Calculated properties

Crystal  Space group  System  Method  Remark  ²⁹Si HFC A_xx (principal value of smallest magnitude) [MHz]  Median-magnitude eigenvalue of A(²⁹Si) [MHz]  ²⁹Si A-tensor eigenvalue of greatest magnitude [MHz]
alpha-quartz SiO2  P3221  B on Si's site next to Ge on Si's site, charge 0, spin 1/2, about C1 symmetry, nucleus: Si with 4 O at 1.61 to 1.62 Å, 4.35 Å from the atom with the most spin  HSE06  the isotropic part lacks core polarization  0.97  1.39  1.45
elemental silicon  -  substitutional copper, charge -2, spin 1/2, about Cs symmetry, nucleus: Si with 4 Si at 2.36 to 2.37 Å, 2.37 Å from the atom with the most spin, mean of 2 alike  HSE06  the isotropic part lacks core polarization  -9.37  -10.6  -17.6
zinc-blende carborundum  -  carbon–silicon divacancy, 3C polytype, charge +1, spin 3/2, about C3v symmetry, nucleus: Si with 4 C at 1.84 to 1.89 Å, 1.84 Å from the atom with the most spin, mean of 6 alike  HSE06  a state with opposed spins is lower; not HSE06's ground state; the isotropic part lacks core polarization  10.5  10.8  11.3
beta-trisilicon tetranitride  -  phosphorus dopant on a silicon site paired with a phosphorus dopant on a silicon site, charge +1, spin 1/2, about C1 symmetry, nucleus: Si with 4 N at 1.72 to 1.75 Å, 5.99 Å from the atom with the most spin  HSE06  this charge is never the stable one; the isotropic part lacks core polarization  -21.4  -21.5  -25.7